Simulation summary

Crystal; System; Functional; PBEsol phonon thermal conductivity in the c direction at 300 K from the Boltzmann transport equation [W/mK]
kesterite-type Ag2ZnGeS4; temperature: 300; PBEsol; 0.89